AlCaSi₄ (space group R3̄m) by DFT-r2SCAN → density 2.34 g/cm³, cohesive energy 4.26 eV/atom, states at Fermi level 0.039 per eV per atom
AlLi₂BTe₄ (space group I4̄) by an optimally tuned hybrid with spin-orbit coupling → calculated band gap 2.92 eV